Compound & Symmetry & Case & Theory & Result & observed \\
\hline
C$_{6}$H$_{10}$S$_{6}$ & C2 & at 6 GPa & r2SCAN+D4 & average volume per atom 10.3 Å3/atom & - \\
orthorhombic SnTi$_{3}$ & - & -4.5% biaxial strain in the (001) plane & DFT-LDA & density of states within about 0.2 eV of the Fermi energy 0.960 states/eV per atom & - \\
L12 trinickel aluminide & - & +1.6% uniaxial strain along [111] & HSE12s & calculated E$_{gap}$ 0.00 eV & unstrained Ni3Al (Cu3Au type, Pm-3m): band gap = 0 eV (a metal, no gap) \\
Co$_{3}$Nb & Fm-3m & on the lattice of NbCu3 & MACE-MPA-0 (machine-learned potential) & C$_{11}$ 125.9 GPa; C$_{12}$ 148.5 GPa; C$_{44}$ 87.56 GPa & - \\
K$_{2}$PbCl$_{4}$ (potassium tetrachloroplumbate(II)) & C2/m & -1.6% biaxial strain in the (001) plane & TM & calculated E$_{gap}$ 3.58 eV & - \\
C$_{10}$H$_{8}$N$_{2}$ & P2$_{1}$/c & - & rVV10 & electron effective mass m* 4.77 mₑ & - \\
Ta$_{2}$O$_{5}$ (tantalum pentoxide) & Pbam & +2% uniaxial strain along [100], other dimensions held & r2SCAN meta-GGA & mean distance to the closest neighbouring atom 1.863 Å; shortest O nearest-neighbour distance 1.820 Å; longest O bond length in the first coordination shell 2.057 Å & - \\
CuBa$_{2}$O$_{2}$ClBr & I4mm & - & AM05 & density of states within about 0.2 eV of the Fermi energy 0.148 states/eV per atom & - \\
Ba2Mg6PbSi2 & Cm & - & DFT (PBEsol) & density of states within about 0.4 eV of the Fermi energy 0.398 states/eV per atom & - \\
Cs2UO4 & I4/mmm & - & HSE06 hybrid DFT & formation enthalpy -2.80 eV per atom & formation enthalpy = -1928 kJ/mol (298.15 K) \\
ordered Ba$_{0.5}$Sr$_{0.5}$AlF$_{5}$ & C2 & on the lattice of BaSrGa2F10 & rSCAN & calculated smallest valence-to-conduction band gap at the same k-point 7.284 eV & - \\
InGa$_{3}$BBi$_{5}$ & R3m & - & PET-MAD-S 1.6 (machine-learned potential) & modulus of rigidity (Hill average) 24.65 GPa; Young's modulus E in the Hill approximation 62.19 GPa; C$_{11}$ 76.57 GPa; C$_{12}$ 25.49 GPa; C$_{13}$ 24.68 GPa; C$_{33}$ 89.33 GPa & - \\